Calculated properties

Calculations on LiCaAlF6 (P-31m) with DFT (PBE) yield an energy relative to the P-31c order of 320.3 meV/atom.